Calculated properties

We ran rev-vdW-DF2 on LiI in Fm-3m and found that its mean electron effective mass is 0.27 m_e.
When K7NaO4 in P-43m is calculated with PBEsol, the mean electron effective mass is 0.39 m_e.
When cristobalite-type BPO4 (at 1.5 GPa) is calculated with PW91, the mean electron effective mass is 0.58 m_e.
When K2 Te1 in Fm-3m, No. 225 is calculated with PBE, the mean electron effective mass is 0.30 m_e.
Measurements on SiC (F-43m) find an electron mass of 0.31 m_e (zincblende). When 3C-SiC in F-43m, No. 216 is calculated with LDA, the mean electron effective mass is 0.29 m_e.
We ran PBEsol on Al2AsSb in P-4m2 (at 4 GPa) and found that its mean electron effective mass is 0.17 m_e.
We ran r²SCAN on B2 Ga1 N2 P1 in P3m1, No. 156 (lattice fixed to that of AlB2N2P) and found that its mean electron effective mass is 0.41 m_e.
We ran PBE+D4 on rock-salt CaS in Fm-3m (+1% uniaxial strain along [001]) (remark: doubtful) and found that its mean electron effective mass is 0.42 m_e.
We ran PBEsol on Al1 As4 Ga3 in R3m, No. 160 and found that its mean electron effective mass is 0.04 m_e.
We ran PBE on Al1 In1 N2 in R3m, No. 160 ((0001) in-plane biaxial strain of +3%, no out-of-plane cell relaxation) and found that its mean electron effective mass is 0.11 m_e.
When CuAu-ordered GaAlN2 in P-4m2, No. 115 is calculated with PBE, the mean electron effective mass is 0.25 m_e.
When As1 Ba1 Li1 in P-6m2, No. 187 is calculated with r²SCAN, the mean electron effective mass is 0.20 m_e.
When B6 P1 in R-3m, No. 166 (+1.2% isotropic strain within the (0001) plane) is calculated with r²SCAN, the mean electron effective mass is 0.36 m_e.
We ran AM05 on CuAu-ordered GaAlAs2 (-0.8% axial strain in the [001] direction) (remark: doubtful) and found that its mean electron effective mass is 0.08 m_e.
We ran PBEsol on B3N2P in Imm2 and found that its mean electron effective mass is 0.29 m_e.
We ran r²SCAN on S1 Te1 Zn2 in P3m1, No. 156 and found that its mean electron effective mass is 0.18 m_e.
We ran PW91 on C1 N1 Na1 O1 in R3m, No. 160 and found that its mean electron effective mass is 0.66 m_e.
When GaAlP2 in P-4m2 (+1.2% biaxial strain in the (110) plane) is calculated with PBE, the mean electron effective mass is 0.36 m_e.
We ran LDA on B1 Ga1 P2 in P3m1, No. 156 (remark: doubtful: the gap is so narrow that the bands may be inverted) and found that its mean electron effective mass is 0.32 m_e.
We ran PBEsol on K2CaMgF6 in Fm-3m and found that its mean electron effective mass is 0.53 m_e.
We ran GFN1-xTB (tight binding) on cubic BAs and found that its mean electron effective mass is 0.35 m_e.
Measurements on BP (zincblende, F-43m) at ambient pressure find an electron mass of 0.67 m_e (300 K). When zinc-blende BP in F-43m (at 2 GPa) is calculated with GFN1-xTB (tight binding), the mean electron effective mass is 0.52 m_e.
We ran LDA on Al1 Ga2 N1 P2 in I-4m2, No. 119 and found that its mean electron effective mass is 0.16 m_e.
We ran r2SCAN+D3(BJ) on CdCl2-type CdBr2 in R-3m (+4.5% uniaxial strain along [11-20]) and found that its mean electron effective mass is 0.29 m_e.